DFT results

* orthorhombic TiSi (titanium monosilicide) (#62), Re diffusion by exchange with a vacancy, Ti-site substitution plus Ti vacancy, b < c < a cell convention, element-rich limits at the elemental phases or spontaneous vacancy onset, ignoring other compounds: PBEsol on r²SCAN geometries (remark: the same calculation in r2SCAN missed its lab check; diffusion in real samples may be far faster) Q with thermal equilibrium vacancies (Ti-rich limit) 6.64 eV, Q with thermal equilibrium vacancies (Si-rich limit) 4.93 eV
* tetragonal NbAl3 (niobium trialuminide) (#139), Re diffusion by exchange with a vacancy, solute Re substituted for Al plus an Al vacancy as the starting pair, whose minimum-energy configuration has Re on the Nb site, rich conditions bounded by the pure elements or by vacancies forming spontaneously, ignoring competing phases: RPBE on r²SCAN geometries (remark: the same calculation in r2SCAN missed its lab check; an upper bound; diffusion in real samples may be far faster) Q with thermal equilibrium vacancies (Nb-rich limit) 2.26 eV, Q with thermal equilibrium vacancies (Al-rich limit) 2.82 eV
* HfC (Fm-3m), In migration by the vacancy mechanism, on C's site, paired with a vacancy of C, rich limits set by the pure elements or spontaneous vacancies, ignoring other compounds: r2SCAN (remark: this method missed its lab check; diffusion in real samples may be far faster) Q with thermal equilibrium vacancies (Hf-rich limit) 3.63 eV, Q with thermal equilibrium vacancies (C-rich limit) 5.07 eV
* orthorhombic RhSi (rhodium monosilicide) (#62), In diffusion by exchange with a vacancy, Si sublattice, paired with V_Si, lattice parameters b < a < c, rich limits at the elemental references or the onset of spontaneous vacancy formation, other compounds not considered: r2SCAN (remark: this method missed its lab check; diffusion in real samples may be far faster) Q with thermal equilibrium vacancies (Rh-rich limit) 2.28 eV, Q with thermal equilibrium vacancies (Si-rich limit) 3.97 eV
* Mo2C (Pbcn), Re migration by the vacancy mechanism, on Mo's site, paired with a vacancy of Mo, axes a < c < b, rich limits set by the pure elements or spontaneous vacancies, ignoring other compounds: r2SCAN (remark: this method missed its lab check; diffusion in real samples may be far faster) Q with thermal equilibrium vacancies (Mo-rich limit) 5.06 eV, Q with thermal equilibrium vacancies (C-rich limit) 4.80 eV
* cubic NbC (columbium carbide) (#225), Mn diffusion by exchange with a vacancy, C-substitutional, in a pair with V_C, rich limits at Δμi = 0 or zero vacancy formation energy, whichever is reached first, without other compounds: r2SCAN (remark: this method missed its lab check; diffusion in real samples may be far faster) Q with thermal equilibrium vacancies (Nb-rich limit) 1.88 eV, Q with thermal equilibrium vacancies (C-rich limit) 1.95 eV
* cubic Al (aluminium) (#225), Ti diffusion by exchange with a vacancy, on the Al sublattice, in a pair with one Al vacancy: r2SCAN (remark: this method missed its lab check on differences between solutes) intrinsic diffusion activation energy (equilibrium vacancies) 2.35 eV, extrinsic diffusion activation energy (fixed vacancy concentration) 1.61 eV
* hexagonal Ta2AlC (#194), vanadium diffusion by exchange with a vacancy, on the Al sublattice, in a pair with one Al vacancy: optB86b-vdW on r²SCAN geometries (remark: the same calculation in r2SCAN missed its lab check; diffusion in real samples may be far faster) Q with thermal equilibrium vacancies (relative to bulk Al) 4.08 eV
* cubic ZrC (zirconium(IV) carbide) (#225), Cd diffusion by exchange with a vacancy, C-substitutional, in a pair with V_C, rich limits at Δμi = 0 or zero vacancy formation energy, whichever is reached first, without other compounds: RPBE on r²SCAN geometries (remark: the same calculation in r2SCAN missed its lab check; diffusion in real samples may be far faster) Q with thermal equilibrium vacancies (Zr-rich limit) 3.01 eV, Q with thermal equilibrium vacancies (C-rich limit) 3.89 eV
* hexagonal VN (vanadium(III) nitride) (#187), Pd diffusion by exchange with a vacancy, N-substitutional, in a pair with V_N, rich limits at Δμi = 0 or zero vacancy formation energy, whichever is reached first, without other compounds: optB86b-vdW on r²SCAN geometries (remark: the same calculation in r2SCAN missed its lab check; an upper bound; diffusion in real samples may be far faster) Q with thermal equilibrium vacancies (V-rich limit) 3.41 eV, Q with thermal equilibrium vacancies (N-rich limit) 6.14 eV